DFT results

r2SCAN+U run on Mg7Co2O9 [I4/mmm] finished: rigidity modulus = 121 GPa, Young's modulus E = 294 GPa
DFT (r2SCAN) run on trigonal Pt5V6Nb4B18 [P-3m1] finished: rigidity modulus = 156 GPa, Young's modulus E = 393 GPa
DFT (r2SCAN) run on cubic Ta4Al4NdSr7O24 [P-43m] finished: rigidity modulus = 100 GPa, Young's modulus E = 257 GPa
DFT (r2SCAN) run on monoclinic Mo36N19 [Cm] finished: rigidity modulus = 149 GPa, Young's modulus E = 386 GPa
DFT (r2SCAN) run on LiBa2B5O10 [P21/m] finished: rigidity modulus = 35 GPa, Young's modulus E = 90 GPa
r2SCAN+rVV10 run on cubic Pt4Sc3YSb4 [P-43m] finished: rigidity modulus = 60 GPa, Young's modulus E = 155 GPa
DFT (r2SCAN) run on B2 TcTi finished: rigidity modulus = 74 GPa, Young's modulus E = 200 GPa
r2SCAN+rVV10 run on orthorhombic Be2TeS [Pna21] finished: rigidity modulus = 54 GPa, Young's modulus E = 131 GPa
r2SCAN+rVV10 run on tetragonal La4Sb2O [I4/mmm] finished: rigidity modulus = 32 GPa, Young's modulus E = 84 GPa
DFT (r2SCAN) run on orthorhombic CuYSe2 [Pnma] finished: rigidity modulus = 25 GPa, Young's modulus E = 65 GPa
DFT (r2SCAN) run on tetragonal Zr3Ge [I-4] finished: rigidity modulus = 58 GPa, Young's modulus E = 148 GPa
DFT (r2SCAN) run on monoclinic Be2Zn2MgTe5 [C2] finished: rigidity modulus = 27 GPa, Young's modulus E = 68 GPa
r2SCAN+rVV10 run on orthorhombic PdO2 (palladium(IV) oxide) [Pnnm] finished: rigidity modulus = 60 GPa, Young's modulus E = 155 GPa
r2SCAN+rVV10 run on tetragonal GaBeHgCuTe4 [I-4] finished: rigidity modulus = 25 GPa, Young's modulus E = 65 GPa
DFT (r2SCAN) run on rhombohedral CoY2SiI2 [R3m] finished: rigidity modulus = 13 GPa, Young's modulus E = 33 GPa
r2SCAN+rVV10 run on monoclinic Ir2RuPdTe8 [P21/m] finished: rigidity modulus = 45 GPa, Young's modulus E = 117 GPa